Simulation summary

ScRuCu₂ in P4/mmm, #123 by DFT (r2SCAN) => Re εr at 633 nm wavelength 2.7, ε2 at 633 nm 32
YZr2Cu in P4mm by DFT (r2SCAN) => NN Zr–Cu separation 2.79 Å, NN Y–Cu separation 3.04 Å, distance between nearest zirconium atoms 3.13 Å
Co2F5 in P-1 by r²SCAN+U => 3d orbital population per Co atom (occupied states) 6.9, DOS-weighted average of E − E_VBM over occupied Co 3d states -3.77 eV, 2p orbital population per F atom (occupied states) 5.7, DOS-weighted average of E − E_VBM over occupied F 2p states -3.90 eV
Y₃ZnAl₃Si₂ in P-62m, #189 by DFT (r2SCAN) => PDOS(EF) of yttrium 4d orbitals per eV per atom of Y 0.64, PDOS(EF) of zinc 3d orbitals per eV per atom of Zn 0.023, PDOS(EF) of aluminum 3p orbitals per eV per atom of Al 0.22, PDOS(EF) of silicon 3p orbitals per eV per atom of Si 0.23
SrBi₂Se₄ in Cmcm, #63 by r²SCAN+rVV10 => calculated direct-gap volume deformation potential aV 0.47 eV, bulk modulus of elasticity 53.9 GPa
Cs₂Cu₂ThSe₄ in C2/m, #12 by r²SCAN+rVV10 => V/N 28 A^3/atom
Ir₃PdSn₄ in P2/m, #10 by DFT (r2SCAN) => main component Vzz of the EFG tensor at Pd -13.9 ×10²¹ V/m², Pd-site field-gradient asymmetry parameter 0.02, magnitude of the Pd quadrupole coupling constant 221 MHz, max. NQR freq. (Pd) 66.4 MHz
Fr₂MnPo₂ in Ibam, #72 by hybrid DFT (HSE06) => calculated Eg (direct) 2.17 eV, calculated fundamental gap including spin–orbit effects 1.53 eV